compound, space group, case, functional, result
(101) NpCl4 surface, "I41/amd, No. 141", "Cl-terminated, with Cl and 2 Cl beneath", r2SCAN+rVV10, local magnetic moment of the topmost Np atoms 2.80 Bohr magnetons
(12-1) PdS2O7 surface, "P21/c, No. 14", "terminated by half a plane of O, with 2 O, half a plane of O and SO2 beneath", r²SCAN, local magnetic moment of the topmost Pd atoms 1.34 Bohr magnetons
(100) TiV2O4 surface, "Fd-3m, No. 227", "terminated by half a plane of V2O4, with Ti beneath", r2SCAN+U, local magnetic moment of the topmost V atoms 1.72 Bohr magnetons
(010) La3MoO7 surface, "P212121, No. 19", "O-terminated, with O (out of 3 O), half a plane of La2Mo2, 2 O (out of 3 O), La4O6, O, 3 O and La2Mo2 beneath", r2SCAN+U, local magnetic moment of the topmost Mo atoms 0.45 Bohr magnetons
Ru2MnAl, Fm-3m, "(111) surface, ending in half a plane of Mn over Ru", r²SCAN, local magnetic moment of the topmost Mn atoms 4.00 Bohr magnetons
Fe2(SeO4)3, P21/c, "(001) surface, ending in O over O and 2 O", r2SCAN+U, local magnetic moment of the topmost Fe atoms 3.90 Bohr magnetons
(001) CuSb2F12 surface, "P-1, No. 2", "F-terminated, with F and SbF beneath", r2SCAN+rVV10, local magnetic moment of the topmost Cu atoms 0.80 Bohr magnetons
CuGeF6, P-1, "(111) surface, ending in F over 2 F", r²SCAN, local magnetic moment of the topmost Cu atoms 0.79 Bohr magnetons
(10-10) Mg2MoB6 surface, "P6/mmm, No. 191", "MgB2-terminated, with MoB2 beneath", r²SCAN, local magnetic moment of the topmost Mo atoms 0.02 Bohr magnetons
(001) ReOF4 surface, "C2/c, No. 15", "O-terminated, with F and ReF2 beneath", r2SCAN+rVV10, local magnetic moment of the topmost Re atoms 0.34 Bohr magnetons
(10-1) La2ScCrS6 surface, "P21/c, No. 14", "S-terminated, with S and S beneath", r²SCAN, local magnetic moment of the topmost Cr atoms 2.63 Bohr magnetons
Sc2FeGe2, C2/m, "(001) surface, ending in Sc over Ge", r²SCAN, local magnetic moment of the topmost Fe atoms 2.44 Bohr magnetons
BaCo(SeO3)2, Pnma, "(101) surface, ending in Co over O, 2 O and Se", r2SCAN+U, local magnetic moment of the topmost Co atoms 2.52 Bohr magnetons
(101) GdZnAsO surface, "P4/nmm, No. 129", "As-terminated, with ZnO beneath", r²SCAN, local magnetic moment of the topmost Gd atoms 6.84 Bohr magnetons
MnAl6, Cmcm, "(111) surface, ending in Al over Al and Al", r²SCAN, local magnetic moment of the topmost Mn atoms 2.77 Bohr magnetons
(10-11) WFe2 surface, "P63/mmc, No. 194", "terminated by half a plane of Fe, with 2 Fe beneath", r²SCAN, local magnetic moment of the topmost Fe atoms 3.01 Bohr magnetons
(10-10) NbCrSi surface, "P-62m, No. 189", "Nb-terminated, with Si beneath", r²SCAN, local magnetic moment of the topmost Nb atoms 0.71 Bohr magnetons; local magnetic moment of the topmost Cr atoms 2.85 Bohr magnetons
(110) ZnNi2O4 surface, "I41/a, No. 88", "terminated by half a plane of Zn, with O beneath", r²SCAN, local magnetic moment of the topmost Ni atoms 0.82 Bohr magnetons
(10-1) Fe2B2O5 surface, "P-1, No. 2", "O-terminated, with Fe, B and 2 O beneath", r2SCAN+U, local magnetic moment of the topmost Fe atoms 3.35 Bohr magnetons
(011) NiCrO4 surface, "Cmcm, No. 63", "terminated by 4 O, with Cr beneath", r2SCAN+U, local magnetic moment of the topmost Ni atoms 1.63 Bohr magnetons
(10-1) Gd2Ti4O11 surface, "C2/c, No. 15", "O-terminated, with O and Gd beneath", r²SCAN, local magnetic moment of the topmost Gd atoms 6.84 Bohr magnetons
(101) Ba3IrO7 surface, "P4/mbm, No. 127", "BaO-terminated, with O beneath", r²SCAN, local magnetic moment of the topmost Ir atoms 0.49 Bohr magnetons
(20-1) Y3CoSi3 surface, "C2/m, No. 12", "Y-terminated, with Y and YSi beneath", r²SCAN, local magnetic moment of the topmost Co atoms 1.18 Bohr magnetons
(10-10) CaCo2F6 surface, "P-31m, No. 162", "terminated by half a plane of CaF2, with CoF2 beneath", r2SCAN+U, local magnetic moment of the topmost Co atoms 2.56 Bohr magnetons
(010) MnCoAl12 surface, "Amm2, No. 38", "terminated by 4 Al, with MnCoAl4 beneath", r²SCAN, local magnetic moment of the topmost Mn atoms 2.25 Bohr magnetons
(001) C8H6Br2Cl2CuN4 surface, "P21/c, No. 14", "terminated by H (out of NH), with C, N (out of NH), H, C, C, Cl, NBr, C, CuH2, C, NBr, Cl, C, C, H, NH, C, C, NH and H beneath", r2SCAN+rVV10, local magnetic moment of the topmost Cu atoms 0.56 Bohr magnetons
(001) Ba2Mn2As2O surface, "C2/m, No. 12", "Ba-terminated, with As beneath", r²SCAN, local magnetic moment of the topmost Mn atoms 3.66 Bohr magnetons
(103) CeIr2Si2 surface, "I4/mmm, No. 139", "Ir-terminated, with Si, pattern: 1 of 2 that end so beneath", r²SCAN, local magnetic moment of the topmost Ce atoms 0.97 Bohr magnetons
(10-10) La3NiInS7 surface, "P63, No. 173", "terminated by half a plane of Ni, with S beneath", r²SCAN, local magnetic moment of the topmost Ni atoms 1.28 Bohr magnetons
(001) VMo2O6 surface, "P42/mnm, No. 136", "terminated by half a plane of VO2, with Mo beneath", r²SCAN, local magnetic moment of the topmost V atoms 1.12 Bohr magnetons
(001) SrV2O5 surface, "Pmmn, No. 59", "terminated by 2 O, with Sr beneath", r2SCAN+U, local magnetic moment of the topmost V atoms 0.69 Bohr magnetons
(110) VOs surface, "Pm-3m, No. 221", "VOs-terminated, with VOs beneath", r²SCAN, local magnetic moment of the topmost V atoms 0.45 Bohr magnetons